Simulation summary

* cubic BaSnO3 [Pm-3m], started as R3m: PBEsol lowest optical phonon frequency at Γ (imaginary shown as negative) 126.1 1/cm
* YBiAl2O6 [P-3m1]: MACE-MPA-0 (machine-learned potential) lowest optical phonon frequency at Γ (imaginary shown as negative) 75.41 1/cm
* CoNiCuAl3 [Cmcm]: PBEsol lowest optical phonon frequency at Γ (imaginary shown as negative) -66.76 1/cm
* Hg2SeS [P-4m2]: Stillinger-Weber (force field) lowest optical phonon frequency at Γ (imaginary shown as negative) 69.80 1/cm